First-principles data

When Hf3TlS6 (space group P-3m1) is calculated with G0W0 from r²SCAN, the τe at 2 eV (G₀W₀) is 2.4 fs, the inelastic mean free path of electrons at 2 eV from one-shot GW is 1.1 nm, the inelastic mean free path of electrons at 5 eV from one-shot GW is 0.9 nm, the τh at 2 eV (G₀W₀) is 11.1 fs and the inelastic scattering length of holes at 2 eV in the G0W0 approximation is 3.5 nm.

When a Ruddlesden-Popper Ti2Ca3O7(001) slab is calculated with r²SCAN+rVV10, the specific surface energy is 1.32 J m⁻².